Crystal & Case & Functional & Remark & Result \\
\hline
OH-terminated α-cristobalite SiO2(101) with 4.9 OH nm⁻² as single silanols & reaction O-SiH2I* + OH → O-SiHI* + H2O (hydrogen abstraction by a radical; following O-H* + SiH2I2 → O-SiH2I* + HI; the grafted Si is bonded to one O of the surface), 1.63 nm² cell & rev-vdW-DF2//r2SCAN+rVV10 & not checked against measurements; no other adsorption site was searched & adsorption energy before reaction (negative if bound) -0.47 eV \\
Ge(100)-(2×1), with one F on each dimer atom & etch step (*Ge)2GeF2 + HCl(g) → (*Ge)GeClF2 + *GeH (HCl breaking the Ge-Ge back bond; once the site has reacted with 1 F2), 1.28 nm² cell & r2SCAN+rVV10 & not checked against measurements & adsorption energy before reaction (negative if bound) -0.36 eV; reaction energy (from the separated reactants to the product) -0.21 eV \\
Si(110), with one H on each top Si atom & reaction Si-H* + InMe3 → Si-InMe2* + CH4 (ligand exchange on a hydrogen-ended surface), 1.25 nm² cell & rev-vdW-DF2//r2SCAN+rVV10 & not checked against measurements & adsorption energy before reaction (negative if bound) -0.45 eV; reaction energy (from the separated reactants to the separated products) -1.20 eV; reaction energy (from the separated reactants to the adsorbed products, before desorption) -1.30 eV; desorption energy of the gaseous product 0.09 eV \\
β-phase Si3N4 (0001) surface functionalized with NH2 at 6.0 groups/nm² and NH at 6.0 groups/nm² & etch step (*N)2(*NH)SiCl + HF(g) → (*N)(*NH)SiClF + *NH (HF breaking the Si-N back bond (to *N)), 1.50 nm² cell & HSE06-D3(BJ)//r2SCAN+rVV10 & not checked against measurements & adsorption energy before reaction (negative if bound) -0.76 eV; reaction energy (from the separated reactants to the product) 0.29 eV; reaction energy (from the separated reactants to the product, at the best site found) 0.01 eV \\